Compound, Space group, Method, Remark, Magnetic moment [μB per atom], experiment
tetragonal Th₂Co₂In, "P4/mbm, no. 127", r2SCAN, -, 0.00, -
rhombohedral Ti₃VO₆, "R-3, no. 148", r2SCAN, -, 0.10, -
orthorhombic ordered W₈.₅Mo₁.₅S₁₉, "Imm2, no. 44", r2SCAN+rVV10, -, 0.00, -
triclinic Zn₁₆Si₁₆PN₃₁, "P1, no. 1", r2SCANh, -, 0.00, -
monoclinic Y₄MnS₇, "Cm, no. 8", r2SCAN+rVV10, -, 0.00, -
PrIr3B, Cm, PBEsol, 4f moments left out, 0.00, -
L12 VPt₃, -, r2SCAN, -, 0.34, "saturation moment per atom 0.0253 μB (Cu3Au type, atomically ordered)"
Cu3PaSe4, P-43m, r2SCAN, -, 0.00, -
trigonal SiNF, "P-3m1, no. 164", vdW-DF-cx, -, 0.00, -
trigonal MoAuB₂, "P3m1, no. 156", r2SCAN, -, 0.00, -
triclinic HgTi₁₅O₃₂, "P-1, no. 2", r2SCANh, -, 0.00, -
cubic LiPtAl₂, "Fm-3m, no. 225", r2SCAN, -, 0.00, -
tetragonal TaW₂Pt₂, "P4/mmm, no. 123", r2SCAN, -, 0.00, -
triclinic Ba₃CrNb₃₂O₅₆, "P1, no. 1", r2SCAN, the magnetic order is undecided, 0.04, -
monoclinic ordered CaHf₀.₂₅Ti₀.₇₅O₃, "P2₁/c, no. 14", HSE06, -, 0.00, -
cubic CsGe, "P-43n, no. 218", r2SCAN, -, 0.00, -
tetragonal V₂O₅, "P4₁22, no. 91", r2SCAN+U, -, 0.00, -
triclinic B₃₇N₃₅, "P1, no. 1", r2SCAN, -, 0.00, -
orthorhombic TlScO₃, "Ibca, no. 73", r2SCAN, -, 0.00, -
triclinic Bi₃CuGe₅MoO₁₈, "P1, no. 1", r2SCANh, -, 0.00, -
LaYO3, R-3, HSE06, -, 0.00, -
Eu2BiO, I4/mcm, r2SCAN+rVV10, -, 3.47, -
rhombohedral KBe₄P₃, "R-3m, no. 166", r2SCAN, -, 0.00, -
monoclinic CsZr₉N₁₂, "C2/m, no. 12", r2SCAN+rVV10, -, 0.00, -
triclinic ordered Ga₁.₅Al₀.₅O₃, "P-1, no. 2", r2SCAN, -, 0.00, -
TiGeO3, R-3, r2SCAN+U, -, 0.00, -
Li3IrPd4Cd4In4, P4/mmm, r2SCAN+rVV10, -, 0.00, -
tetragonal Ti₁₇Ir₁₈Sn, "P4/mmm, no. 123", PBEsol, -, 0.00, -
Tm3Ni6Si2, Im-3m, r2SCAN, 4f moments left out, 0.00, -
triclinic Li₆Pb₂O₇, "P-1, no. 2", r2SCAN, -, 0.00, -
cubic Ni₂Pd, "Fd-3m, no. 227", r2SCAN, -, 0.53, -
cubic perovskite CsSrBr₃, -, r2SCAN+rVV10, -, 0.00, -